At the PET-OMAD-S (machine-learned potential) level, rhombohedral ordered Na<sub>0.5</sub>Cs<sub>0.5</sub>SrCl<sub>3</sub> (space group No. 146) shows a G<sub>VRH</sub> of 7.30 GPa, a VRH Young's modulus of 19.60 GPa, a c<sub>11</sub> of 30.73 GPa, a c<sub>12</sub> of 16.29 GPa, a c<sub>13</sub> of 16.64 GPa and a c<sub>33</sub> of 26.25 GPa.